Within optB88-vdW//rev-vdW-DF2, the surface reaction Si2H6* → SiH3SiH2* + H* over CoSi(100) (Co/Si termination) at an iPr-dad coverage of 0.6 per nm² (1.56 nm² cell, iPr-dad: 1,4-diisopropyl-1,4-diazabutadiene) (remark: the same calculation in rev-vdW-DF2 missed its lab check on clean surfaces' barriers) is found to have an E_a,rev (from separately adsorbed products) of 0.92 eV and an apparent activation barrier, referenced to the gas-phase reactant of -1.90 eV.
The band of the antisymmetric W-F stretch of F bonded to Ru and W (the higher in wavenumber of 2 such; one mode per cell) at the reacting site before the step WF5* → WF4* + F* (earlier: WF6 dissociates at its bond to F) on bare Ru(0001) (1.0 nm² cell) was studied in rev-vdW-DF2 (remark: not checked against measurements), where its I_IR per cell (E ⊥ surface) equals 0.0 km/mol.
Within r2SCAN+rVV10, the band of the Al-O stretch of OH bonded to Al (mixed with the bend of OH bonded to Al; 3 modes per cell) at the reacting site before the step O-H* + Hf(NMe2)4 → O-Hf(NMe2)3* + HNMe2 on AlN(10-10), with one OH on each top Al and one H on each top N (0.9 nm² cell) is found to have an average length of the stretching bonds of 1.735 Å, an axial component of the bond's Cartesian interatomic force constant of 19.3 eV/Å² and a portion of the band attributable to the stated motion of 70 %.
Within PBEsol at r2SCAN's lattice, the (Be_Al + Te_As) complex in aluminum arsenide (0 charge state, C_3v configuration) is found to have an average distance between the defect Be and its 3 neighbouring As atoms in a supercell of 64 lattice sites sampled at a single k-point of 2.260 Å.
TaI5 on the Al-terminated (110) surface of Al3Ta precovered with 17.2 H/nm² (surface cell area 1.4 nm²) was studied in rev-vdW-DF2 (remark: this method missed its lab check on clean surfaces; the surface itself rearranges; it may split as it lands; the search may have missed a lower arrangement of the layer; may include a further rebuilding of the surface), where its E_ads (negative if bound) equals -1.90 eV.
An unsupported (110) film with a thickness of 1.11 nm, made of tantalum carbide in Fm-3m (conduction along [1-10] at 300 K, 7 atomic planes thick) was studied in RPBE on rescaled r2SCAN geometries (remark: not checked against measurements), where its ballistic conductance per unit width equals 9.03 G₀/nm, its area-specific ballistic conductance G_bal/A equals 0.628 ×10¹⁵ S/m², its ballistic conductance per unit area normalised by its bulk value equals 0.594 and its conductivity ratio σ/σ_bulk assuming equal, constant relaxation times equals 0.303.
A surface Si atom (bonded to H and 2 Si, and to O of the adsorbate; 0.3 Å above the adsorbate-free surface's top heavy atom; one of 2 alike) beside reacted RuO4 (split into HO3Ru (with H from the slab, on Si) and O (on Si)) on (110) face of silicon whose topmost atoms each carry a single hydrogen atom (surface concentration Γ = 0.80 nm⁻²) was studied in PBEsol ΔSCF on r2SCAN+rVV10 geometries (remark: its lab check passed, but had no case like this; other products may be lower), where its E_B(Si 2p3/2) (adsorbate-free surface E_vac = 0, calibrated to one experimental line) equals 104.62 eV and its silicon 2p3/2 core-electron binding energy shift (ΔCEBE) from the same level in the substrate equals 0.59 eV.
An ordered monolayer of the alkyne C14H26 (R-C≡CH → RCC* + ½ H2, R = dodecyl) on bare Ta(110) (5.21 molecules per nm², 2 per cell) was studied in rev-vdW-DF2 (remark: this kind of calculation missed its lab check; such changes were mostly too negative), where its overlayer-induced change in work function ΔW equals -0.94 eV.
Au_i in stibnite (antimony trisulfide) was studied in hybrid DFT (HSE06), where its nearest-neighbour Au–S distance, charge state +3 equals 2.32 Å, its nearest-neighbour Au–S distance, charge state +1 equals 2.28 Å and its nearest-neighbour Au–S distance, charge state -1 equals 2.55 Å.
The reaction Y* + 3 F* + Al(CH3)3(g) → YF2(CH3)(g) + AlF(CH3)2(g) at the added Y atom (originally bonded to 6 F) on YF3(010) surface with one added formula unit of YF3 (1.66 nm² surface cell) was studied in rev-vdW-DF2//r2SCAN+rVV10 (remark: r2SCAN+rVV10 missed its lab check on which materials etch), where its overall reaction energy per removed atom equals 3.57 eV.
Within DFT (r2SCAN), oxygen interstitial near the heterointerface of an amorphous ZrO2 film on amorphous Al2O3 (d = 5.3 Å into a-ZrO2 (interface 1), coordination 1 O + 2 Zr for charge +2 and 3 Zr for charge -2) (remark: one site in one model; not converged with the cell's size; its depth differs with its charge; the same calculation in HSE06 missed its lab check) is found to have an effective Hubbard correlation energy U of the defect at charge 0 of 0.93 eV and an effective Hubbard correlation energy U of the defect at charge -1 of -1.27 eV.
The reaction SiH2(g) + Cl* → SiH2Cl* (insertion in a surface bond) at a surface Ge atom on Ge(001) surface with a 2×1 surface unit cell and Cl termination (2.56 nm² surface cell) was studied in HSE06-D3(BJ)//r2SCAN+rVV10 (remark: not checked against measurements; a structure isn't fully relaxed; other bonds change too), where its E(product) − E(separated reactants) equals -3.40 eV.